Simulation summary

scandium oxyfluoride (ScOF) in Pmn2₁ was studied in r2SCAN, where its net spin moment equals 0.00 μ_B/atom. Within r2SCAN+rVV10, NaCl-type lanthanum monosulfide is found to have a net spin moment of 0.00 μ_B/atom. Within r2SCAN+rVV10, Y2SiCl2 in P-3m1 is found to have a net spin moment of 0.00 μ_B/atom. Within PBEsol, ZnThSi in P-6m2 is found to have a net spin moment of 0.00 μ_B/atom.